DFT results

crystal & symmetry & method & average partial charge on platinum by Bader partitioning [e] & average partial charge on copper by Bader partitioning [e] & average partial charge on gold by Bader partitioning [e] \\
\hline
Au$_5$Cu$_4$Pt & P4/mmm, no. 123 & r2SCAN & -0.10 & 0.37 & -0.28 \\